PET-OMat-S (machine-learned potential) gives FeMn3Ni5Pt4 [Cm, monoclinic] (remark: not the ground state) a formation energy of -0.19 eV per atom.
MACE-MPA-0 (machine-learned potential) predicts that a S_O center (6-fold site) in hexagonal lanthanum sesquioxide (1 in every 18 substituted) has a substitution energy of 2.21 eV.
GGA-PBEsol predicts that rock-salt zirconium(III) nitride(001) [Fm-3m, cubic] (slab thickness = 20.5 Å) has a work function of 2.33 eV. When ZrN (Fm-3m) is measured, the work function is 3.9 eV.
HSE06 predicts that BiCdO3 [R3, rhombohedral] has a computed band gap of 1.90 eV.